{"formula": "CsCl-type TmAu", "sg": "Pm3̄m, cubic", "xc": "r2SCAN", "density [g/cm³]": 13.92, "states at Fermi level [per eV per atom]": 0.46}
{"formula": "Pr₂O₂Te (praseodymium oxytelluride)", "sg": "I4/mmm, tetragonal", "xc": "r2SCAN", "density [g/cm³]": 6.68, "energy above competing phases [meV/atom]": -182}
{"formula": "Fe1 Re1 Si1", "sg": "Pm, monoclinic", "xc": "r2SCAN", "density [g/cm³]": 11.67, "energy above competing phases [meV/atom]": 205, "cohesive energy [eV/atom]": 5.62, "states at Fermi level [per eV per atom]": 0.59}
{"formula": "In3 Se2 Te2", "sg": "C2/m, monoclinic", "xc": "r²SCAN+rVV10", "density [g/cm³]": 6.44, "energy above competing phases [meV/atom]": 35, "cohesive energy [eV/atom]": 3.12, "states at Fermi level [per eV per atom]": 0.21}
{"formula": "Na2Cu2ThSe4", "sg": "C2/m", "xc": "r2SCAN", "density [g/cm³]": 5.69, "energy above competing phases [meV/atom]": 25, "cohesive energy [eV/atom]": 4.10}
{"formula": "Ga1 N2 Y1", "sg": "Pmc2₁, orthorhombic", "xc": "r2SCAN", "density [g/cm³]": 5.37, "energy above competing phases [meV/atom]": 216, "cohesive energy [eV/atom]": 5.22}
{"formula": "KNaBi2Ti4O12", "sg": "R3", "xc": "r2SCAN", "density [g/cm³]": 5.96, "energy above competing phases [meV/atom]": 30, "cohesive energy [eV/atom]": 5.59}
{"formula": "N4 Sc1 Zr3", "sg": "Pm3̄m, cubic", "xc": "r2SCAN", "density [g/cm³]": 6.55, "energy above competing phases [meV/atom]": 5, "cohesive energy [eV/atom]": 7.05, "states at Fermi level [per eV per atom]": 0.28}
{"formula": "Cu2 S1 Si1 Te2", "sg": "Imm2, orthorhombic", "xc": "r²SCAN+rVV10", "density [g/cm³]": 5.44, "energy above competing phases [meV/atom]": 99, "cohesive energy [eV/atom]": 3.70, "states at Fermi level [per eV per atom]": 0.20}
{"formula": "Be2 Ir5 Zr3", "sg": "P4/mbm, tetragonal", "xc": "r2SCAN", "density [g/cm³]": 13.91, "energy above competing phases [meV/atom]": -144, "cohesive energy [eV/atom]": 7.00, "states at Fermi level [per eV per atom]": 0.25}
{"formula": "Ca3Ga2P4", "sg": "C2/c", "xc": "r2SCAN", "density [g/cm³]": 3.18, "energy above competing phases [meV/atom]": -2, "cohesive energy [eV/atom]": 3.89, "lab value": "density 3.174 g/cm³ (monoclinic, single crystal, 200 K, X-ray density)"}
{"formula": "C2 Cs2 Pt1", "sg": "P3̄m1, trigonal", "xc": "r2SCAN", "density [g/cm³]": 5.51, "energy above competing phases [meV/atom]": -50, "cohesive energy [eV/atom]": 4.63}